| Crystal | Symmetry | System | Functional | WF [eV] |
|---|---|---|---|---|
| BaSrMg<sub>2</sub> | No. 225 | (100) facet, terminated by a half layer of Mg over BaSr | DFT-r2SCAN | 3.1 |